Calculated properties

compound & case & theory & remark & lg θ$_{eq}$ for molecular adsorption at 250 °C, with no reactions considered \\
\hline
bare Mo(110) & tris(tert-butoxy)(hydroxy)silane adsorbed on a full inhibitor layer of (dimethylamino)trimethylsilane (bound by SiMe3(NMe2) → SiC5H14N* + ½ H2; 2.0 per nm²), less one molecule per cell,, 1.54 nm² cell, gas at 10 Pa & transition-state theory on rev-vdW-DF2//r2SCAN+rVV10 & not checked against measurements; with estimated vibrations & -5.7 \\